Calculated properties

At the r²SCAN level, In₂Cr₂TiS₆ (C2/m) shows a conduction-band effective mass along b of 1.9 m0, an electron effective mass along a direction 2° from [101] of 2.6 m0 and an electron effective mass along a direction 16° from [101̄] of 5.3 m0.
According to r2SCAN+U, K₃CeAc₂O₆ (C2/m) has an energy above the convex hull of 4 meV per atom and a calculated density of 5.75 g/cm³.